Formula & Symmetry & Method & Lowest ω$_{opt}$(Γ) (< 0 if imaginary) [cm-1] \\
\hline
AuInSb$_2$ & R3m & PET-MAD-S 1.6 (machine-learned potential) & 32.21 \\